DFT results

At the PBEsol ΔSCF on r²SCAN geometries level, a Pt atom (bonded to 9 Pt at 2.71 to 3.12 Å and 1 Hf at 2.80 Å; 0.3 Å outside the electrode's outer plane) in a stack of monoclinic HfO2(010) between Pt(111) electrodes (remark: atoms' shifts narrowly missed their lab check; one small model of the interface) shows a core-level Pt 4f binding-energy shift (relative to the mean line inside the electrode) of -0.01 eV, an initial-state part of the Pt 4f shift (relative to the mean line inside the electrode) of -0.34 eV and a final-state (screening) part of the Pt 4f shift (relative to the mean line inside the electrode) of 0.33 eV.